Formula, System, Functional, Hirshfeld spin population on the CH3 group, Lowest Hirshfeld spin population on one C atom that bears no H, Highest Hirshfeld spin population on one C atom that bears no H, Hirshfeld spin population on the O atom, Lowest Hirshfeld spin population on one F atom, Highest Hirshfeld spin population on one F atom
gaseous CF3COMe⁻, "doublet, anion of: 1,1,1-trifluoroacetone", ωB97X-D3(BJ), 0.09, 0.10, 0.40, 0.34, 0.01, 0.04